First-principles data

## tetragonal EuLuHgCd (space group I-4m2)
DFT (PBE) results
magnetic moment per atom: 1.76 Bohr magnetons per atom

## Ge3SiO8 (space group C2/m), neutral Ge-on-Si antisite, 48-atom cell, from the pure elements
DFT (PBEsol) results
formation energy E_f: 3.05 eV

## tetragonal Mg₃PbO₄ (space group I4mm)
rev-vdW-DF2 results
m_h* (harmonic average over directions): 1.797 mₑ
highest Gamma-point phonon wavenumber of the calculated cell: 598.9 cm⁻¹

## trigonal ordered MoS₁.₅Se₀.₅ (space group P3m1), antimony-on-sulfur substitution (site 2 of 3), 16.7% Sb substitution
PBE+D3(BJ) results
unit-cell parameter a: 3.180 Å
lattice constant c: 12.61 Å
average bond length at the dopant site (3 nearest neighbors): 2.879 Å
change in cell volume per atom: 3.185 %

## monoclinic Li₂ScBiS₄ (space group C2/m), (010) face, d_slab = 5.7 Å
DFT (PBE) results
CBM depth below vacuum: 4.26 eV

## InAlO3 (space group R32), neutral In vacancy, 40-atom cell, from the pure elements
DFT (PBEsol) results
formation energy E_f: 7.35 eV

## tetragonal TiCd (space group P4/nmm)
PET-OMat-S (machine-learned potential) results
enthalpy of formation: -0.07 eV atom⁻¹

## tetragonal Li₃Cl₂I (space group I4/mmm)
DFT (PBEsol) results
enthalpy of formation: -1.66 eV atom⁻¹

## tetragonal niobium monophosphide (NbP) (space group I4₁md), (100) face, d_slab = 5.0 Å
optB88-vdW results
work function: 4.80 eV

## tetragonal AuIn₂ (space group P4/nmm), (100) face, d_slab = 5.3 Å
DFT (PBEsol) results
remark: doubtful: it includes the strain energy of another functional's geometry
specific surface energy: 0.77 J/m²

## Mn₂AlSb, (100) surface slab, slab thickness of about 10 Å, indexed in the ordered cell, Sb atoms nearest the surface replaced with Pb
DFT (PBE) results
mean nearest-neighbour distance: 2.583 Å
z_max − z_min of the atomic positions: 9.394 Å
distance from a substituted site to the nearest host atom in the film: 2.758 Å

## triclinic La₈O₄Se₃S₅ (space group P1)
DFT (PBEsol) results
V/N: 22.7 Å³/atom